Computed values

Formula; Case; Functional; Remark; Result
amorphous In-Ga-Zn-O (In:Ga:Zn = 5:1:6); "O atom (bonded to 2 In and 2 Zn; 3.22 Å from the defect) at an O vacancy with one H 2.6 Å away (charge -1; as H on metal; the missing O was bonded to 2 In and 2 Zn; the metals nearest to the vacant site are In at 1.6 Å, In at 1.9 Å, Zn at 2.6 Å, Zn at 2.7 Å and Zn at 2.9 Å)"; LAK on r2SCAN geometries; "such values missed their lab check; a learned potential made the glass; it may ionize in a larger cell; metals trap two of the electrons, and in HSE06 such forms are almost never as stable as charge +1"; ¹⁷O C_Q 2.03 MHz
gas-phase reaction Hf(N(CH3)2)3Cp + cyclo[CH2SiH2CH2SiH2] → Hf(CH2SiH2CH2SiH2(cyclo[CHCHCHCHCH]))(N(CH3)2)3; "second reactant: a molecular model of a carbosilane ring of two Si; surface modeled: a low-k organosilicate"; r2SCAN-D4//ωB97X-D3(BJ); "not checked against measurements; another of the model's groups binds in the highest saddle, which may lie too low"; ΔH‡(298 K) relative to separated reactants on the singlet surface 184.6 kJ mol⁻¹